First-principles data

missing O atom near the interface of amorphous HfO2 with amorphous In3GaZn2O8, 1.4 Å into the amorphous HfO2 from interface 2, total charge +2, reaction: H in the O vacancy + H on a nearby anion → the vacancy + H2; r²SCAN (remark: one path at one site in one model; the H2 is bound to the site; an end point may not be fully relaxed; may include a change elsewhere in the stack; not checked against measurements); reverse barrier 0.36 eV
InGaZnO4 (P2/m), Re on Ga's site, Ga and Zn ordered in rows, charge +3, spin 1/2, about Cs symmetry, nucleus: O with 1 Re at 1.87 Å and 3 In at 2.34 to 2.38 Å, 1.87 Å from the atom with the most spin; PBEsol on HSE06 geometries; isotropic ¹⁷O hyperfine coupling a -1.88 MHz; axial ¹⁷O hyperfine coupling b (A∥ = a + 2b) -13.4 MHz; quadrupole coupling eQVzz/h of ¹⁷O 2.08 MHz; net spin on the atom (in its Voronoi cell) 0.086 electrons